r2SCAN meta-GGA run on Heusler Co2MnSi (space group Fm-3m) finished: largest atomic moment = 3.08 μB, magnetisation = 1.34 T, size of the spin polarisation at Fermi level = 100 %, lead of parallel spins over the best other order = 182 meV per magnetic atom [experiment: ordered moment 3.6 μB (L21, for Mn), saturation magnetisation 1.256 T (L21)]
r2SCAN meta-GGA run on Li2Ni2O3 (space group Pmmm) finished: largest atomic moment = 1.55 μB, magnetisation = 0.00 T, lead of parallel spins over the best other order = -62 meV per magnetic atom
r2SCAN meta-GGA run on NiThN2 (space group Cmcm) (remark: the magnetic order is undecided) finished: largest atomic moment = 0.09 μB, magnetisation = 0.03 T, size of the spin polarisation at Fermi level = 65 %, lead of parallel spins over the best other order = 3 meV per magnetic atom
r2SCAN meta-GGA run on LaThAl3 (space group Cmcm) (remark: the magnetic order is undecided) finished: largest atomic moment = 0.13 μB, magnetisation = 0.03 T, size of the spin polarisation at Fermi level = 0.0 %, lead of parallel spins over the best other order = 2 meV per magnetic atom
r2SCAN meta-GGA run on GdLu2Cd3 (space group Cmmm) finished: largest atomic moment = 7.39 μB, magnetisation = 0.62 T, size of the spin polarisation at Fermi level = 14 %, lead of parallel spins over the best other order = 6 meV per magnetic atom
r2SCAN meta-GGA run on U2SiSb (space group C2/m) (remark: the magnetic order is undecided) finished: largest atomic moment = 2.50 μB, magnetisation = 0.00 T, size of the spin polarisation at Fermi level = 0.0 %, lead of parallel spins over the best other order = -29.1 meV per magnetic atom
r2SCAN meta-GGA run on TiCoGa5 (space group Cmmm) (remark: the magnetic order is undecided) finished: largest atomic moment = 0.84 μB, magnetisation = 0.14 T, size of the spin polarisation at Fermi level = 8 %, lead of parallel spins over the best other order = 0.0 meV per magnetic atom
r2SCAN meta-GGA run on La2CuO4 (space group Cmce) finished: largest atomic moment = 0.50 μB, magnetisation = 0.00 T, lead of parallel spins over the best other order = -99 meV per magnetic atom [experiment: ordered moment 0.5 μB (for Cu, neutron diffraction)]